Simulation summary

## trigonal V2Fe intermetallic in P-3m1
PBEsol results
volume: 11.7 Å³/atom

## rhombohedral Cs2K2HgSb2 (cesium potassium mercury antimonide) in R-3m, (11-20)-oriented surface, 9.1 Å slab
TM results
electron affinity: 2.31 eV

## Cd2Sn2AsSb3 in C2, neutral Cd-on-As antisite, 32-atom cell, from the pure elements
PBEsol results
defect formation energy: 1.12 eV

## TiRhPdCu in Pmmm
HSE06 results
density of states within about 0.4 eV of the Fermi level: 0.251 states/eV per atom

## AgAu2I4 in C2
AM05 results
density of states within about 0.4 eV of the Fermi level: 0.680 states/eV per atom

## triclinic B1 Cr1 F6 In1 in P1, oxygen atom occupying a fluorine lattice site (site 4 of 6), 8.33% O substitution
r2SCAN+rVV10 results
net spin moment of the cell: 7 μB
largest spin moment on one atom: 3.015 μB

## La5CS4, (110) film, about 13 Å thick ({210} on the underlying cubic axes)
vdW-DF2 results
density of states within about 0.2 eV of the Fermi level: 0.574 states/eV per atom

## hexagonal HfZrN2 (hafnium zirconium nitride) in P-6m2, tantalum atom occupying a zirconium lattice site, 1 of 9 replaced
PBEsol results
substitution energy: 1.33 eV

## orthorhombic RuCo2Ni2Al5 intermetallic in Amm2, (010)-oriented surface, 8.0 Å slab
r2SCAN results
net moment: 0.16 μB/atom

## orthorhombic Cs2PdTe2 (cesium palladium telluride) in Immm
HSEsol+SOC results
computed band gap: 1.14 eV

## rhombohedral Pb2 Se1 Sn2 Te3 in R3m
r2SCAN results
lattice constant a: 8.984 Å
lattice constant c: 44.59 Å

## Ba2SrCa in Cm, Zr substituting for Ca, 1 in 9
PBEsol results
lattice constant a: 7.152 Å
lattice constant b: 4.132 Å
lattice constant c: 13.78 Å
mean distance from the doped site to its 12 nearest neighbours: 3.917 Å
change in volume per atom: -2.757 %

## ZrWMoS6, neutral Mo-on-S antisite (next to 2 Mo and 1 W) in a sheet, 27-atom cell
r2SCAN results
height between the outermost atoms: 3.350 Å
mean outward shift of the defect site's first shell of neighbours: 0.073 Å
largest shift of a host atom: 0.227 Å

## Hf2Pt3S7Se3, sheet
HISS+SOC results
remark: doubtful
electron affinity: 4.43 eV

## hexagonal NbPtGe (niobium platinum germanide) in P-6m2, (11-20)-oriented surface, 8.6 Å slab
LDA results
remark: doubtful: it includes the strain energy of another functional's geometry
surface energy: 1.86 J/m2

## tetragonal B2 Ba2 N6 Pb3 Sr1 in I4mm
r2SCAN results
volume: 19.1 Å³/atom

## rhombohedral Pt1 S1 Se1 in R-3m
r2SCAN+rVV10 results
computed widest gap near the Fermi level: 0.289 eV
computed gap between filled and empty levels: 0.289 eV

## tetragonal As1 Ga1 In1 Sb1 in P-4m2, neutral antisite gallium on the indium sublattice, 32 atoms/cell
r2SCAN results
computed gap between filled and empty levels: 0.000 eV

## monoclinic aluminium niobate (AlNbO4) in P2, fluorine atom occupying an oxygen lattice site (site 4 of 6), 1 of 24 replaced
PBEsol results
computed widest gap near the Fermi level: 2.518 eV
computed gap between filled and empty levels: 0.602 eV

## monoclinic BaInTaO5 (barium indium tantalum oxide) in C2/c, (110)-oriented surface, 11.0 Å slab
r2SCAN results
surface energy: 0.81 J/m2

## CuCd2GaS4 in Cm, (010) surface, 7.8 Å film
LDA results
electron affinity: 4.34 eV

## cubic LiMoOsAl intermetallic in F-43m, (110)-oriented surface, 8.5 Å slab
HSEsol results
remark: doubtful: it includes the strain energy of another functional's geometry
surface energy: 2.74 J/m2

## Mg2SiO4 in P-3m1
HLE17 results
computed widest gap near the Fermi level: 5.942 eV
computed gap between filled and empty levels: 5.942 eV
experimental value: Mg2SiO4 (forsterite, Pnma): band gap = 8.7 eV (300 K, normal-incidence specular reflectance)

## L12 CoPt3
rMS-RPBEl results
remark: doubtful: the cells may be in different spin or electronic states, so their differences needn't come from the stated change
density of states within about 0.4 eV of the Fermi level: 1.369 states/eV per atom
spin polarisation near the Fermi level: -49.60 %
largest spin moment on one atom: 2.185 μB
experimental value: ordered moment = 1.64 μB (L1_2 ordered, for Co, bulk, chemically ordered, polarized neutron scattering)